Simulation summary

Si(111) slab with every first-layer Si singly terminated by F, surface Si atom (bonded to 4 Si; 2.4 Å below the surface's top heavy atom; one of 9 alike) / r2SCAN ΔSCF on r2SCAN+rVV10 geometries (remark: an idealized termination) / core-level Si 2p3/2 binding energy (from the vacuum level, calibrated to one measured line) 105.70 eV / core-level Si 2p3/2 binding-energy shift (relative to the substrate's own line) -0.28 eV / initial-state part of the Si 2p3/2 shift (relative to the substrate's own line) -0.43 eV / final-state (screening) part of the Si 2p3/2 shift (relative to the substrate's own line) 0.15 eV